Computed values

Formula, Symmetry, System, Functional, Remark, Result
Cs2CdGeTe4, I-42m, -, PET-MAD-S 1.6 (machine-learned potential), -, Hill-averaged shear modulus GH 8.70 GPa; E_VRH 22.34 GPa; c11 27.75 GPa; c12 10.82 GPa; c13 7.24 GPa; c33 53.19 GPa
tetragonal Y2NiCuC, P4/mmm, "C_Ni^{0}, 30-atom supercell, referenced to the pure elements", AM05, doubtful: it includes the strain energy of another functional's geometry, formation enthalpy 2.01 eV
cubic Ti2MoAu, Fm-3m, "Au_Ti^{0}, 32-atom supercell, referenced to the pure elements", HSE06, doubtful: it includes the strain energy of another functional's geometry, formation enthalpy 0.94 eV
(100)-oriented monoclinic Mo2Sb3 surface, C2/m, film thickness 17.8 Å, r²SCAN+SOC, doubtful: it includes the strain energy of another functional's geometry, E_surf 0.59 J/m²